ZrMoN2 [P-6m2], (11-20) surface, 5.9 Å film | PET-OMat-S (machine-learned potential) | surface energy: 1.80 J/m²